Q: What does PBEsol+DMFT at 600 K with a fixed double counting, paramagnetic give for VNiP (Pnma) (double counting: fixed, kelvin: 600)?
A: The DMFT spectral gap in the paramagnetic state is 0.0 eV, the DMFT mass enhancement is 1.4, the DMFT Sommerfeld coefficient Cel/T per formula unit is 5.5 mJ/(mol K²), the maximum persistent local magnetic moment along one axis in the paramagnetic state (DMFT) is 0.4 Bohr magnetons and the largest unscreened (instantaneous) local moment along one axis within DMFT is 1.95 Bohr magnetons.

Q: What does PBEsol+DMFT at 600 K with a fixed double counting, paramagnetic give for NiV3S6 (P1) (double counting: fixed, kelvin: 600)?
A: The DMFT spectral gap in the paramagnetic state is 0.0 eV, the DMFT mass enhancement is 1.9, the DMFT Sommerfeld coefficient Cel/T per formula unit is 49.2 mJ/(mol K²), the maximum persistent local magnetic moment along one axis in the paramagnetic state (DMFT) is 1.0 Bohr magnetons and the largest unscreened (instantaneous) local moment along one axis within DMFT is 2.03 Bohr magnetons.

Task: estimate the PBEsol+DMFT at 600 K with a fixed double counting, paramagnetic result for Heusler Ru2FeSi (double counting: fixed, kelvin: 600).
Answer: DMFT spectral gap in the paramagnetic state 0.0 eV, maximum persistent local magnetic moment along one axis in the paramagnetic state (DMFT) 2.7 Bohr magnetons and largest unscreened (instantaneous) local moment along one axis within DMFT 2.88 Bohr magnetons

Q: What does PBEsol+DMFT at 600 K with J = 0.45 eV, paramagnetic give for Mg2NiO2(BO3) (Pbam) (j: 0.45, double counting: following, kelvin: 600)?
A: The DMFT spectral gap in the paramagnetic state is 0.4 eV, the maximum persistent local magnetic moment along one axis in the paramagnetic state (DMFT) is 0.9 Bohr magnetons and the largest unscreened (instantaneous) local moment along one axis within DMFT is 1.25 Bohr magnetons.

Task: estimate the PBEsol+DMFT at 600 K, paramagnetic result for orthorhombic LaTiO3 (double counting: following, kelvin: 600).
Answer: DMFT spectral gap in the paramagnetic state 0.2 eV, maximum persistent local magnetic moment along one axis in the paramagnetic state (DMFT) 0.9 Bohr magnetons and largest unscreened (instantaneous) local moment along one axis within DMFT 1.32 Bohr magnetons
Measurements on LaTiO3 (orthorhombic perovskite, Pnma) find a band gap of 0.2 eV (Mott gap).

Task: estimate the PBEsol+DMFT at 600 K with a fixed double counting, paramagnetic result for ScHfFe4 (F-43m) (double counting: fixed, kelvin: 600).
Answer: DMFT spectral gap in the paramagnetic state 0.0 eV, DMFT mass enhancement 2.3, DMFT Sommerfeld coefficient Cel/T per formula unit 42.4 mJ/(mol K²), maximum persistent local magnetic moment along one axis in the paramagnetic state (DMFT) 1.0 Bohr magnetons and largest unscreened (instantaneous) local moment along one axis within DMFT 2.04 Bohr magnetons

Q: What does PBEsol+DMFT at 600 K with a fixed double counting, paramagnetic give for Fe3Ir3Ga2 (R-3m) (double counting: fixed, kelvin: 600)?
A: The DMFT spectral gap in the paramagnetic state is 0.0 eV, the maximum persistent local magnetic moment along one axis in the paramagnetic state (DMFT) is 2.7 Bohr magnetons and the largest unscreened (instantaneous) local moment along one axis within DMFT is 2.88 Bohr magnetons.

Q: What does PBEsol+DMFT at 600 K with a fixed double counting, paramagnetic give for MnInBi2 (I-42d) (double counting: fixed, kelvin: 600)?
A: The DMFT spectral gap in the paramagnetic state is 0.0 eV, the maximum persistent local magnetic moment along one axis in the paramagnetic state (DMFT) is 3.9 Bohr magnetons and the largest unscreened (instantaneous) local moment along one axis within DMFT is 4.01 Bohr magnetons.

Q: What does PBEsol+DMFT at 600 K with a fixed double counting, paramagnetic give for Ni2PdO4 (Fd-3m) (double counting: fixed, kelvin: 600)?
A: The DMFT spectral gap in the paramagnetic state is 0.0 eV, the DMFT mass enhancement is 1.9, the DMFT Sommerfeld coefficient Cel/T per formula unit is 13.6 mJ/(mol K²), the maximum persistent local magnetic moment along one axis in the paramagnetic state (DMFT) is 0.5 Bohr magnetons and the largest unscreened (instantaneous) local moment along one axis within DMFT is 1.42 Bohr magnetons.

Task: estimate the PBEsol+DMFT at 600 K with a fixed double counting, paramagnetic result for FeNiP (I-4m2) (double counting: fixed, kelvin: 600).
Answer: DMFT spectral gap in the paramagnetic state 0.0 eV, DMFT mass enhancement 1.6, DMFT Sommerfeld coefficient Cel/T per formula unit 8.8 mJ/(mol K²), maximum persistent local magnetic moment along one axis in the paramagnetic state (DMFT) 0.5 Bohr magnetons and largest unscreened (instantaneous) local moment along one axis within DMFT 1.82 Bohr magnetons

Task: estimate the PBEsol+DMFT at 600 K with a fixed double counting, paramagnetic result for Ti4MnGa3 (I4/mcm) (double counting: fixed, kelvin: 600).
Answer: DMFT spectral gap in the paramagnetic state 0.0 eV, maximum persistent local magnetic moment along one axis in the paramagnetic state (DMFT) 2.4 Bohr magnetons and largest unscreened (instantaneous) local moment along one axis within DMFT 3.02 Bohr magnetons

Task: estimate the PBEsol+DMFT at 600 K with U = 6.9 eV and a fixed double counting, paramagnetic result for Co9Ni7H4 (R3m) (u: 6.9, double counting: fixed, kelvin: 600).
Answer: DMFT spectral gap in the paramagnetic state 0.0 eV, DMFT mass enhancement 2.09, DMFT Sommerfeld coefficient Cel/T per formula unit 201.6 mJ/(mol K²), maximum persistent local magnetic moment along one axis in the paramagnetic state (DMFT) 0.87 Bohr magnetons and largest unscreened (instantaneous) local moment along one axis within DMFT 1.66 Bohr magnetons

Task: estimate the PBEsol+DMFT at 600 K with a fixed double counting, paramagnetic result for LuTi2Se4 (C2/m) (double counting: fixed, kelvin: 600).
Answer: DMFT spectral gap in the paramagnetic state 0.0 eV, DMFT mass enhancement 1.8, DMFT Sommerfeld coefficient Cel/T per formula unit 26.2 mJ/(mol K²), maximum persistent local magnetic moment along one axis in the paramagnetic state (DMFT) 0.7 Bohr magnetons and largest unscreened (instantaneous) local moment along one axis within DMFT 1.68 Bohr magnetons

Q: What does PBEsol+DMFT at 600 K with a fixed double counting, paramagnetic give for YFe4Ge2 (Pnnm) (double counting: fixed, kelvin: 600)?
A: The DMFT spectral gap in the paramagnetic state is 0.0 eV, the DMFT mass enhancement is 3.6, the DMFT Sommerfeld coefficient Cel/T per formula unit is 128.7 mJ/(mol K²), the maximum persistent local magnetic moment along one axis in the paramagnetic state (DMFT) is 1.7 Bohr magnetons and the largest unscreened (instantaneous) local moment along one axis within DMFT is 2.30 Bohr magnetons.

Q: What does PBEsol+DMFT at 600 K, paramagnetic give for spinel LiNi2O4 (double counting: following, kelvin: 600)?
A: The DMFT spectral gap in the paramagnetic state is 0.0 eV, the DMFT mass enhancement is 1.7, the DMFT Sommerfeld coefficient Cel/T per formula unit is 35.3 mJ/(mol K²), the maximum persistent local magnetic moment along one axis in the paramagnetic state (DMFT) is 0.5 Bohr magnetons and the largest unscreened (instantaneous) local moment along one axis within DMFT is 1.27 Bohr magnetons.

Task: estimate the PBEsol+DMFT at 600 K with a fixed double counting, paramagnetic result for KCo2Se2 (I4/mmm) (double counting: fixed, kelvin: 600).
Answer: DMFT spectral gap in the paramagnetic state 0.0 eV, DMFT mass enhancement 4.9, DMFT Sommerfeld coefficient Cel/T per formula unit 93.4 mJ/(mol K²), maximum persistent local magnetic moment along one axis in the paramagnetic state (DMFT) 1.7 Bohr magnetons and largest unscreened (instantaneous) local moment along one axis within DMFT 1.95 Bohr magnetons